HSE06 predicts that yttrium silver tin selenide (YAgSnSe3) (space group Cmcm) has a calculated minimum direct band gap of 2.19 eV, a calculated band gap in the presence of spin-orbit coupling of 1.41 eV and a calculated minimum direct band gap with spin-orbit coupling of 2.10 eV.

HSE06 predicts that barium calcium fluoride (BaCa2F7) (space group C2/m) has a calculated minimum direct band gap of 1.48 eV.